At the r²SCAN level, Ca3Si2P4 (space group P21/c) shows a pressure derivative of the band gap of -41.6 meV/GPa, a computed band gap volume deformation potential of 2.57 eV, a computed direct band gap deformation potential ∂Eg,dir/∂ln V of 2.63 eV and a bulk modulus of elasticity of 61.7 GPa.

According to r²SCAN, Mg2Al4Si5O18 (space group Cccm) has a pressure derivative of the band gap of 30.8 meV/GPa, a computed band gap volume deformation potential of -4.08 eV, a computed direct band gap deformation potential ∂Eg,dir/∂ln V of -4.08 eV and a bulk modulus of elasticity of 133 GPa. In experiments on Mg2Al4Si5O18 (cordierite), the bulk modulus is 117 GPa (ceramic, derived from measured Young's and shear moduli, 97% dense, resonance).

At the r2SCAN+rVV10 level, C6H8CaN2O8S2 (space group #2) shows a pressure derivative of the band gap of -48.4 meV/GPa, a computed band gap volume deformation potential of 1.17 eV, a computed direct band gap deformation potential ∂Eg,dir/∂ln V of 0.84 eV and a bulk modulus of elasticity of 24.2 GPa.

According to r2SCAN+rVV10, HgC4N3H5Cl2 (space group #11) has a pressure derivative of the band gap of 6.8 meV/GPa, a computed band gap volume deformation potential of -0.11 eV, a computed direct band gap deformation potential ∂Eg,dir/∂ln V of -0.11 eV and a bulk modulus of elasticity of 16.8 GPa.

At the r2SCAN+rVV10 level, 2H-WTe2 (space group #194) shows a pressure derivative of the band gap of -59.7 meV/GPa, a computed band gap volume deformation potential of 2.04 eV, a computed direct band gap deformation potential ∂Eg,dir/∂ln V of -0.87 eV and a bulk modulus of elasticity of 34.2 GPa.

According to r²SCAN, α-eucryptite (LiAlSiO4) has a pressure derivative of the band gap of 37.8 meV/GPa, a computed band gap volume deformation potential of -3.73 eV, a computed direct band gap deformation potential ∂Eg,dir/∂ln V of -3.91 eV and a bulk modulus of elasticity of 98.8 GPa.

According to r²SCAN, NdP5 (space group #11) (remark: 4f levels left out) has a pressure derivative of the band gap of -28.9 meV/GPa, a computed band gap volume deformation potential of 1.75 eV, a computed direct band gap deformation potential ∂Eg,dir/∂ln V of 1.27 eV and a bulk modulus of elasticity of 60.6 GPa.

At the r2SCAN+rVV10 level, C2H8Li2N8O8 (space group #15) shows a pressure derivative of the band gap of -52.5 meV/GPa, a computed band gap volume deformation potential of 1.64 eV, a computed direct band gap deformation potential ∂Eg,dir/∂ln V of 1.44 eV and a bulk modulus of elasticity of 31.2 GPa.

According to r2SCAN+rVV10, aubertite (CuAl(SO4)2Cl·14H2O) has a pressure derivative of the band gap of -41.8 meV/GPa, a computed band gap volume deformation potential of 1.36 eV, a computed direct band gap deformation potential ∂Eg,dir/∂ln V of 1.33 eV and a bulk modulus of elasticity of 32.7 GPa.

According to r2SCAN+rVV10, CrAsS3 (space group #62) has a pressure derivative of the band gap of 50.7 meV/GPa, a computed band gap volume deformation potential of -1.63 eV, a computed direct band gap deformation potential ∂Eg,dir/∂ln V of -1.46 eV, a logarithmic volume derivative of the magnetic moment of 0.11 and a bulk modulus of elasticity of 32.2 GPa.

According to r²SCAN, BiRhS (space group P213) has a pressure derivative of the band gap of 10.5 meV/GPa, a computed band gap volume deformation potential of -1.25 eV, a computed direct band gap deformation potential ∂Eg,dir/∂ln V of -0.59 eV and a bulk modulus of elasticity of 119 GPa.

At the r2SCAN+U+rVV10 level, CoSeO4·5H2O (space group P-1) shows a pressure derivative of the band gap of -42.1 meV/GPa, a computed band gap volume deformation potential of 1.59 eV, a computed direct band gap deformation potential ∂Eg,dir/∂ln V of 1.27 eV, a logarithmic volume derivative of the magnetic moment of -0.01 and a bulk modulus of elasticity of 37.6 GPa.

At the r2SCAN+U level, CeClF2 (space group #63) shows a pressure derivative of the band gap of -18.3 meV/GPa, a computed band gap volume deformation potential of 1.10 eV, a computed direct band gap deformation potential ∂Eg,dir/∂ln V of 1.10 eV, a logarithmic volume derivative of the magnetic moment of 0.04 and a bulk modulus of elasticity of 59.8 GPa.

According to r²SCAN, ScNiAs (space group #216) has a pressure derivative of the band gap of 4.5 meV/GPa, a computed band gap volume deformation potential of -0.58 eV, a computed direct band gap deformation potential ∂Eg,dir/∂ln V of -1.90 eV and a bulk modulus of elasticity of 127 GPa.

According to r2SCAN+rVV10, C10H12Br10S8 (space group #2) has a pressure derivative of the band gap of -23.3 meV/GPa, a computed band gap volume deformation potential of 0.27 eV, a computed direct band gap deformation potential ∂Eg,dir/∂ln V of 0.07 eV and a bulk modulus of elasticity of 11.5 GPa.

At the r²SCAN level, CaTa2O6 (space group #12) shows a pressure derivative of the band gap of 3.3 meV/GPa, a computed band gap volume deformation potential of -0.34 eV, a computed direct band gap deformation potential ∂Eg,dir/∂ln V of -0.34 eV and a bulk modulus of elasticity of 103 GPa.